{"compound": "Rb3ClBr2", "space_group": "P-3m1", "method": "HSE06", "cell parameter a [Å]": 4.854, "lattice parameter c [Å]": 11.91, "theoretical density [g/cm3]": 3.086, "mean nearest-neighbor separation [Å]": 3.418}
{"compound": "LaAlWO6", "space_group": "P312", "method": "evGW@r²SCAN", "theoretical smallest direct gap [eV]": 5.618}
{"compound": "NbIrCu4", "space_group": "F-43m", "method": "HSE06", "G_H [GPa]": 85.13, "Young's modulus (Voigt–Reuss–Hill average) [GPa]": 225.0, "elastic stiffness constant C11 [GPa]": 356.4, "elastic stiffness constant C12 [GPa]": 137.1, "elastic stiffness constant C44 [GPa]": 71.82, "Hill-averaged Poisson ratio": 0.322}
{"compound": "HfZrO4", "space_group": "Cmmm", "method": "PBEsol", "E − E(I41/a) [meV/atom]": 30.46}
{"compound": "Ta7Zn6", "space_group": "R-3m", "method": "PET-OMAD-S (machine-learned potential)", "cell volume per atom [Å³/atom]": 16}
{"compound": "Pb5SnZnSe7", "space_group": "R3m", "system": "+1% uniaxial strain along [0001]", "method": "BEEF-vdW", "cell volume per atom [Å³/atom]": 30}
{"compound": "Au8Cd3", "space_group": "C2/m", "method": "PBEsol", "formation energy per atom [eV per atom]": -0.1}
{"compound": "FeCoPtNi", "space_group": "P2/m", "method": "PBEsol", "cell parameter a [Å]": 4.346, "b [Å]": 2.632, "lattice parameter c [Å]": 4.404, "theoretical density [g/cm3]": 12.76, "mean nearest-neighbor separation [Å]": 2.540, "angle β between the conventional lattice vectors a and c [degrees]": 107.8}
{"compound": "C4H12I4N2", "space_group": "P-1", "method": "G0W0+BSE", "electron–hole binding energy of the lowest direct excitonic state [eV]": 1.388, "energy of the lowest optically active exciton [eV]": 3.372}
{"compound": "Mo2Ga3Si", "space_group": "Fdd2", "system": "on the lattice of V2Ga3Si", "method": "PBEsol", "near-Fermi-level density of states (DOS, window half-width ≈ 0.4 eV) [states/eV per atom]": 0.390}
{"compound": "Ru4Pt", "space_group": "Immm", "method": "r2SCAN", "theoretical density [g/cm3]": 14.27, "mean nearest-neighbor separation [Å]": 2.645, "cell parameter a [Å]": 2.700, "b [Å]": 3.793, "lattice parameter c [Å]": 13.62, "average distance from the Pt site to its 12 nearest neighbors [Å]": 2.737}
{"compound": "CrAg5", "space_group": "Cmmm", "method": "PBEsol", "net spin moment [μ_B/atom]": 0.7}
{"compound": "Al4NbC5", "space_group": "I4/m", "method": "r2SCAN", "formation energy per atom [eV per atom]": 0.2}
{"compound": "chalcopyrite AgInSe2", "system": "uniaxial ε_[001] = +2.4%, ε_⊥ = 0", "method": "evGW0@r²SCAN", "theoretical bandgap energy [eV]": 0.7, "lab value": "unstrained AgInSe2 (chalcopyrite, I-42d): band gap 1.24 eV (direct)"}
{"compound": "Ca4Sb2S", "space_group": "I-42d", "system": "biaxially strained by +1% in the (001) plane", "method": "r2SCAN", "cell volume per atom [Å³/atom]": 29}
{"compound": "NiSbO2", "space_group": "C2221", "system": "spins alternating (001) planes", "method": "HSE06", "maximum atom-resolved spin moment [μB]": 1.010}
{"compound": "minium (Pb3O4)", "system": "uniaxial strain ∥ [110]: -2.4%", "method": "r2SCAN", "cell parameter a [Å]": 8.816, "lattice parameter c [Å]": 6.684, "theoretical density [g/cm3]": 8.769, "mean nearest-neighbor separation [Å]": 2.192, "shortest Pb nearest-neighbour distance [Å]": 2.134, "longest Pb bond length in the first coordination shell [Å]": 2.339, "lab value": "unstrained Pb3O4 (P42/mbc): density 9070 kg/m³ (293 K); unstrained Pb3O4 (minium, P42/mbc): a = 8.824 Å"}
{"compound": "Ag4Ge2S4TeSe", "space_group": "Cm", "system": "biaxially strained by -2% in the (001) plane", "method": "r2SCAN", "longest Ag bond length in the first coordination shell [Å]": 2.800, "strain component in the direction normal to (001) [%]": 2.015}
{"compound": "Y3Rh2Pt", "space_group": "P4/mmm", "method": "HSE06", "remark": "doubtful", "near-Fermi-level density of states (DOS, window half-width ≈ 0.2 eV) [states/eV per atom]": 0.406}
{"compound": "GaBiTe2", "space_group": "R-3m", "method": "HSE06", "theoretical smallest direct gap [eV]": 0.414}
{"compound": "Zr3NbMg2C2", "space_group": "P3m1", "method": "N12", "cell volume per atom [Å³/atom]": 18}
{"compound": "ZrNiGe4", "space_group": "P4/mmm", "method": "PBEsol", "cell volume per atom [Å³/atom]": 17}
{"compound": "Ni2GeO4", "space_group": "Fd-3m", "system": "under 7.5 GPa", "method": "mBEEF", "theoretical bandgap energy [eV]": 2.1}
{"compound": "MnCo2Zn3", "space_group": "Cmmm", "method": "MS0", "net spin moment [μ_B/atom]": 1.1}